Simulation summary

crystal  case  method  remark  mean energy of the third-lowest Zr d level in the conduction band (above the valence band edge) [eV]  bottom of the third-lowest Zr d level in the conduction band (above the valence band edge) [eV]  top of the third-lowest Zr d level in the conduction band (above the valence band edge) [eV]  filling of the third-lowest Zr d level in the conduction band [%]  share on Zr of the third-lowest Zr d level in the conduction band [%]
Zr-substituted rutile GeO2 (P42/mnm) ([Zr] = 7.5×10²⁰ cm⁻³, 2.08% of Ge sites)  periodic neutral impurities, r2SCAN lattice of the undoped host, spin-orbit coupling neglected  DFT-r2SCAN  not checked against measurements  5.54  5.41  5.74  0.0  68